DFT results

RPBE//rev-vdW-DF2 gives a COD overlayer on Ir(111) (1.61 nm² cell, cod: 1,5-cyclooctadiene) (remark: not checked against measurements; a forced packing, past saturation) a mean adsorption energy per adsorbate at 3.7 per nm² (negative values mean binding) of 0.94 eV, a mean adsorption energy per adsorbate at 4.3 per nm² (negative values mean binding) of 2.01 eV and a mean adsorption energy per adsorbate at 5.0 per nm² (negative values mean binding) of 3.88 eV.
rev-vdW-DF2 gives the conversion of adsorbed HCOOH and adsorbed oxygen into adsorbed HCOO and adsorbed OH on Ru(0001) a transition-state O–H bond length for the bond being broken of 1.23 angstrom, a r(H···O) of the newly forming bond in the transition structure of 1.20 angstrom, a transition-state imaginary-mode wavenumber with immobile slab atoms, sign dropped of 793 cm-1, a net charge on the adsorbate at the saddle point (Bader partitioning) of -1.02 e and an E<sub>ZPE</sub>(TS) − E<sub>ZPE</sub>(IS) of -0.13 eV.
r2SCAN+rVV10 gives Si<sub>2</sub>H<sub>6</sub> on dehydrated amorphous SiO<sub>2</sub> with strained, exposed Si and 1.4 free OH/nm² (coverage 0.69 per nm², reacted: split into Si2H5 (on O) and H (on Si), 1 Si-H bond opened) (remark: this method missed its lab check; one small patch, and a learned potential made the glass; the surface is metastable, as it has a lower form; other products may be lower) a reactive adsorption energy E<sub>ads</sub> vs. gas-phase adsorbate (more negative = stronger binding) of -2.80 eV.
r2SCAN+rVV10 predicts that Hf<sub>0.5</sub>Zr<sub>0.5</sub>O<sub>2</sub> in the polar orthorhombic Pca2_1 structure doped with Ge at 3.12% of cation sites and containing uncompensated O vacancies at 3.12% of O sites (unstressed, disorder represented by a single Zr<sub>16</sub>Hf<sub>15</sub>GeO<sub>62</sub> quasirandom cell) has a mean atomic charge of Ge from Bader analysis of 0.36 e, a mean atomic charge of Hf from Bader analysis of 2.72 e, a mean atomic charge of Zr from Bader analysis of 2.67 e and a mean atomic charge of O from Bader analysis of -1.35 e.
binary-encounter-Bethe (BEB) theory on Hartree-Fock orbitals with an ωB97M-V threshold predicts that gaseous SiMeF2 (name: difluoro(methyl)silicon) (remark: not checked against measurements) has a total electron-impact ionization cross section at 70 eV of 6.98 Å², a total electron-impact ionization cross section at 100 eV of 7.10 Å², a total electron-impact ionization cross section at 200 eV of 6.03 Å², a total electron-impact ionization cross section at 500 eV of 3.75 Å² and a total electron-impact ionization cross section at 1000 eV of 2.33 Å².
HSE06 on r2SCAN+rVV10 geometries predicts that Y on the Hf sublattice at the 180° domain boundary on (110) in polar orthorhombic HfO<sub>2</sub> (Pca2_1, No. 29) (with the tetragonal pattern reversed and the polar layers in register, charge -1, defect at (0, 0, 0) of the non-polar parent's cell, one defect per 73 Å² of wall, wall moving with oxygen crossing the cation plane) (remark: not checked against measurements; depends on the cell's width) has an E<sub>b</sub> of the pristine domain wall (same wall area) of 0.308 eV.
r2SCAN+rVV10 gives a C atom (in C4H10Ga; bonded to 3 H and C; one of 2 alike) of reacted GaEt3 (split into C4H10Ga (on Si) and C2H5 (on Si)) on pristine p(2×2)-reconstructed Si(100) with buckled dimers (adsorption density 0.85 nm⁻²) (remark: other products may be lower) a length of the C–H bond of 1.09 angstrom, a C–C bond length of 1.53 angstrom and a z coordinate relative to the highest non-hydrogen atom of the slab without adsorbate of 3.2 angstrom.
PBE0-D3(BJ)//ωB97X-D3(BJ) predicts that the gas-phase dissociative electron attachment e⁻ + GeCl3(OCH2CF3) → GeCl2(OCH2CF3) + Cl⁻ (remark: not checked against measurements) has a thermodynamic energy threshold E<sub>thr</sub> at 0 K of 0.22 eV.
PBE0-D3(BJ) gives the gas-phase reaction cyclo[CH(CH(CH3)2)CH2CH2CH(CH3)CH2CH2] → cyclo[CH(CH3)CH2CH2CH(CHCH3)CH2CH2] + CH3 (remark: not checked against measurements) a reaction enthalpy Δ<sub>r</sub>H at T = 298 K of 344.9 kJ mol⁻¹ and an entropy change on reaction at a temperature of 298 K and a pressure of 1 bar of 193 J/(mol K).
optB88-vdW//r2SCAN+rVV10 gives the reaction Hf(NMe2)4 → Hf(NMe2)3* + NMe2* (Hf(NMe2)4 = tetrakis(dimethylamido)hafnium) at a full inhibitor layer of 3-hexyne (bound by hexyne → C6H9* + ½ H2; 3.0 per nm²) on bare Pt(111) (1.67 nm² cell) (remark: not checked against measurements; from a constrained structure, not a true saddle) an E<sub>TS</sub> relative to the separated reactants of 3.47 eV, an energy barrier with respect to the adsorbed state of 4.42 eV and a ΔE<sub>TS</sub>, inhibited minus uninhibited surface, each at its best site of 6.13 eV.
r²SCAN gives ideal flat RuSi(110) surface in the CsCl-type phase, free of adsorbates ((1×1) surface cell) (remark: not checked against measurements) a proportion of electrons scattered into another band on reflection of 0.15.
r2SCAN+rVV10//rev-vdW-DF2 gives the reaction SiH2OH* → SiH2* + OH* on Mo(111) (remark: not checked against measurements) a reaction energy for separately adsorbed reactants and products of -0.13 eV.
PBEsol on rescaled r2SCAN geometries predicts that an isolated 0.99 nm thick (0001) slab of tungsten carbide [P-6m2, No. 187] (7 atomic layers, W-terminated on both sides, T = 300 K, transport along [11-20]) (remark: not checked against measurements) has a ballistic conductance per width G/W at -0.2 eV relative to the Fermi level of 7.27 G₀/nm, a ballistic conductance per width G/W at -0.1 eV relative to the Fermi level of 7.04 G₀/nm, a ballistic conductance per width G/W at +0.1 eV relative to the Fermi level of 6.15 G₀/nm and a ballistic conductance per width G/W at +0.2 eV relative to the Fermi level of 5.86 G₀/nm.
ωB97M-V//ωB97X-D3(BJ) gives the gas-phase dissociation n-C3F7OCF=CF2⁻ → CF2CFOCF2CF2⁻ + CF3 (parent molecule: perfluoro(propyl vinyl ether)) (remark: not checked against measurements) a fragmentation energy at 0 K of 2.33 eV.
r2SCAN+rVV10 predicts that an N atom (in C9H24HfN3; bonded to 2 C and Hf; one of 3 alike) of the adsorbed product of the step Ge-H* + Hf(NEtMe)4 → Ge-Hf(NEtMe)3* + HNEtMe on H/Ge(100)-(2×1) (1 ML, one H per dimer atom) (adsorption density 0.78 nm⁻²) (remark: the product may have lower forms) has a length of the N–C bond of 1.45 angstrom, a length of the N–Hf bond of 2.01 angstrom and a z coordinate relative to the highest non-hydrogen atom of the slab without adsorbate of 3.0 angstrom.
r²SCAN gives interstitial N in NiAl [Pm-3m] (another low site, N next to 2 Al and 4 Ni, 1.43 Å from the nearest ideal Al site) a N vibrational energy ħω (lowest of three modes, frozen host lattice) of 48 meV, a N vibrational energy ħω (middle of three modes, frozen host lattice) of 48 meV and a highest N vibrational frequency ħω in the rigid-lattice approximation of 109 meV.